Computed values

Q: What does r²SCAN+rVV10 give for InCl$_{3}$ adsorbate on a bare germanium (100) substrate, p(2×2) buckled-dimer surface (coverage 0.78 per nm², reacted: split into In (unbound) and 3 × Cl (on Ge), 3 In-Cl bonds opened) (remark: this method missed its lab check; counts from the monomer, though the vapour can be largely dimers; other products may be lower)?
A: The reactive adsorption energy from the gas (negative if exothermic) is -3.08 eV.